Computed values

RPBE//rev-vdW-DF2 gives CH3O* → CH3* + O* on the Al-terminated D0₂₃ ZrAl3(110) surface (remark: not checked against measurements) a reaction energy with each species adsorbed separately of -0.88 eV.
r²SCAN gives Sb-site-doped GaSb (F-43m) with 5.5×10²⁰ Sn atoms per cm³ (3.12% of that sublattice) (periodic array of neutral dopants, at the undoped r2SCAN+rVV10 lattice, no spin-orbit coupling) (remark: not checked against measurements) a number of valence-band holes per acceptor of 1.